Simulation summary

## orthorhombic Al3Ni3YZr2 [No. 44], -2.4% biaxial strain in the (001) plane
PBE results
mean density of states in a window of roughly ±0.4 eV centred on E_F: 0.565 states/eV per atom
average in-plane normal stress (+ tensile, − compressive): -5.327 GPa

## rhombohedral AlIn4N5 [No. 160]
MACE-MPA-0 (machine-learned potential) results
formation enthalpy: -0.2 eV per atom

## monoclinic Au6Cl2STe [No. 5]
PET-OMat-S (machine-learned potential) results
formation enthalpy: 0.0 eV per atom

## Pt2S2SeTe [C2/m], -1% uniaxial strain along [010]
r2SCAN+D3(BJ) results
lattice parameter a: 12.66 Å
b: 3.658 Å
unit-cell parameter c: 12.78 Å
mass density: 8.353 g/cm³
average distance from each atom to its closest neighbor: 2.448 Å
shortest Te–neighbor distance in the first coordination shell: 2.621 Å

## tetragonal As2CaCoNi [No. 119], +2% biaxial strain in the (110) plane
PBEsol results
atomic volume: 16 A^3/atom

## ScZrH4 [R-3m]
WC results
mean density of states in a window of roughly ±0.2 eV centred on E_F: 0.253 states/eV per atom

## tetragonal BiCuO2 [No. 99]
PBE+D3(BJ) results
Debye temperature from elastic constants: 211.8 K

## anti-Ruddlesden-Popper Ba4Bi2O
HSE06@PBE results
calculated minimum direct energy gap: 1.059 eV